Calculated properties

Calculations on Ti2Zn (P63/mmc, hexagonal) (lattice parameters set to Ti2Al values) with DFT (r2SCAN) (remark: doubtful: the cells may be in different spin or electronic states, so their differences needn't come from the stated change) yield an electronic DOS in a window of about ±0.2 eV centered on the Fermi energy of 0.439 states/eV per atom, a direction-averaged Drude plasma frequency of 1.882 eV, an in-plane Drude plasma frequency of 1.775 eV, an ω_p ∥ c of 2.080 eV, a ρ × λ (directional average) of 44.24 10⁻¹⁶ Ω m² and an in-plane ρ_0 × λ (⊥ c) of 52.64 10⁻¹⁶ Ω m².
Calculations on SrCaCl2Br2 (P-1) with r2SCAN+SOC (remark: doubtful: it includes the strain energy of another functional's geometry) yield a formation enthalpy of -2.62 eV/atom.
Calculations on La3AuIn2 (P4/mmm, tetragonal) with vdW-DF2 yield an average volume per atom of 32.4 Å³ per atom.
With PET-OMAD-S (machine-learned potential), we obtain for In6NP2As3 (P3m1) (+2% biaxial strain in the (0001) plane) a lowest optical phonon frequency at Γ (imaginary shown as negative) of 28.16 cm⁻¹.
Calculations on BaCaTiSnO6 (F-43m, cubic) with DFT (LDA) yield a frequency of the highest optical mode at Γ in the computed cell of 827.5 cm⁻¹.
With DFT (r2SCAN), we obtain for BaCdSn2Te4 (P2/m) an average volume per atom of 34.4 Å³ per atom.
With HSEsol, we obtain for La3Y3Li3Mg2Al (Imm2, orthorhombic) (lattice parameters set to La3Y3Zn3Mg2Al values) an electronic DOS in a window of about ±0.4 eV centered on the Fermi energy of 0.888 states/eV per atom.
With DFT (r2SCAN), we obtain for TaPd (P4/nmm, tetragonal) (+0.8% [100] uniaxial strain) an electronic DOS in a window of about ±0.2 eV centered on the Fermi energy of 0.506 states/eV per atom, a mean carrier speed at the Fermi energy of 4.758 10⁵ m/s, a strain energy of 0.325 meV/atom and a uniaxial stress σ (positive in tension) of 0.838 GPa.